Simulation summary

Ca2PbSb2 (Immm) was studied in DFT (r2SCAN) (remark: without LO-TO splitting), where its ω$_{max}$(Γ) equals 186 1/cm. Y$_{2}$ZrO$_{5}$ (Cmc2$_{1}$) (lattice parameters set to Bi$_{2}$ZrO$_{5}$ values) was studied in DFT (r2SCAN), where its nearest-neighbor distance averaged over all atoms equals 2.098 Å and its mean distance d$_{avg}$ of the 6 nearest atoms from the Y site equals 2.331 Å. Within HISS, SrZnWO$_{5}$ (C2/c) is found to have a bulk modulus B$_{0}$ of 114 GPa. Within DFT-PBEsol, Y$_{2}$TeSe (R3m) (+1.5% strain along the [11$\bar{2}$0] axis, no transverse cell relaxation) is found to have a mean density of states in a window of roughly ±0.2 eV centred on E$_{F}$ of 0.198 states/eV per atom, an energy difference ΔE with respect to the unstrained lattice of 2.053 meV per atom and a stress along the uniaxial loading direction (positive for tension) of 1.709 GPa. Within WC, Rh$_{2}$Pd$_{3}$ (I4/mmm) is found to have a mean density of states in a window of roughly ±0.2 eV centred on E$_{F}$ of 1.874 states/eV per atom. Within r²SCANh+SOC, SrPtTeO6 (P312) (-3% biaxial strain in the (0001) plane) is found to have a calculated E$_{gap}$ of 3.92 eV. NaBiZr$_{2}$O$_{6}$ (R3) was studied in HSE03+SOC, where its lowest optical-branch frequency at the BZ center (negative for an imaginary mode) equals 92.25 1/cm. Within hybrid DFT (HSE06), ScZr$_{3}$C (Pm$\bar{3}$m) is found to have a calculated E$_{gap}$ of 0.00 eV. K$_{2}$ZnSnSeTe$_{3}$ (Cm) was studied in DFT-PBEsol, where its lowest optical-branch frequency at the BZ center (negative for an imaginary mode) equals 45.09 1/cm. Within DFT-PBEsol, Li$_{3}$Nb$_{3}$FeOs$_{2}$Sn$_{3}$ (Imm2) (remark: doubtful) is found to have an orientationally averaged effective hole mass (harmonic average) of 0.637 m_e. Within SevenNet-l3i5 (machine-learned potential), ZrPbO4 (I-4m2) (remark: doubtful: the cell and its end members may not have kept one structure) is found to have a ΔE$_{mix}$ vs. I41/amd PbO$_{2}$ and I41/amd ZrO$_{2}$ of 27.24 meV per atom. Pb$_{3}$CdTe$_{4}$ (Pmmm) (under biaxial strain of -1% in the (001) plane) was studied in PET-OMAD-S (machine-learned potential), where its energy difference ΔE with respect to the unstrained lattice equals 1.547 meV per atom and its half-trace of the in-plane stress tensor (compression negative) equals -0.794 GPa. Cs3RbS2 (P-4m2) was studied in r²SCAN0, where its calculated minimum direct energy gap equals 3.665 eV. gallium(II) oxide (GaO) (Imm2) was studied in rVV10, where its volume equals 16.0 Å^3/atom. diiron silicide (Fe$_{2}$Si) (P$\bar{3}$m1) (shear strain of +0.75% between the [0001] and [11$\bar{2}$0] directions) was studied in CHGNet 0.3.0 (machine-learned potential), where its energy difference ΔE with respect to the unstrained lattice equals 0.046 meV per atom and its shear stress equals 0.191 GPa. KSnAs (R3m) was studied in rMS-RPBEl, where its average electron effective mass equals 0.09 m_e. BaMnSO (P21/m) (-1% biaxial strain in the (010) plane) was studied in r²SCAN+rVV10, where its largest atomic spin magnetic moment equals 3.844 μB, its energy difference ΔE with respect to the unstrained lattice equals 2.061 meV per atom and its half-trace of the in-plane stress tensor (compression negative) equals -1.716 GPa. Li$_{2}$CdSiSe$_{3}$Te (Cm) was studied in hybrid DFT (HSE06), where its E$_{form}$ equals -0.86 eV atom⁻¹. Sc$_{3}$GaAl$_{2}$N$_{6}$ (P$\bar{3}$m1) was studied in DFT-PBEsol, where its lowest optical-branch frequency at the BZ center (negative for an imaginary mode) equals 98.40 1/cm, its mean electronic dielectric constant ε$_{∞}$ equals 8.304, its direction-averaged lattice contribution to the thermal conductivity at 300 K equals 11.71 W/m-K, its κ$_{lat}$ ⊥ c at 300 K equals 13.52 W/m-K, its c-axis κ$_{lat}$ at 300 K equals 8.078 W/m-K and its Tr(κ$_{L}$)/3 at 300 K with zero isotopic mass variance equals 11.74 W/m-K. V2Ru2Co3Pt (Fmmm) was studied in hybrid DFT (HSE06), where its volume equals 12.1 Å^3/atom. CdHgZn$_{3}$S$_{5}$ (R3m) was studied in PET-OMAD-S (machine-learned potential), where its polycrystalline shear modulus in the Voigt-Reuss-Hill approximation equals 24.52 GPa, its Young's modulus (Voigt–Reuss–Hill average) equals 65.60 GPa, its elastic modulus C$_{11}$ equals 97.12 GPa, its elastic modulus C$_{12}$ equals 50.99 GPa, its elastic modulus C$_{13}$ equals 46.72 GPa and its elastic modulus C$_{33}$ equals 125.7 GPa. Within DFT-PBEsol, Cs2K2OAt2 (I4/mmm) is found to have an average electron effective mass of 0.28 m_e. Zn$_{2}$SnSiAs$_{4}$ (I$\bar{4}$2m) (under biaxial strain of -1.6% in the (001) plane) was studied in hybrid DFT (HSE06), where its lowest optical-branch frequency at the BZ center (negative for an imaginary mode) equals 70.19 1/cm. Ru$_{3}$WO$_{8}$ (Immm) was studied in r²SCAN+D3(BJ), where its mean density of states in a window of roughly ±0.4 eV centred on E$_{F}$ equals 0.441 states/eV per atom.